Calculated properties

At the HSE06+D3 level, Cl₂PtS₂ (C2/m, No. 12) shows a shortest distance from S to its first shell of neighbours of 2.064 Å and a longest distance from S to its first shell of neighbours of 2.064 Å.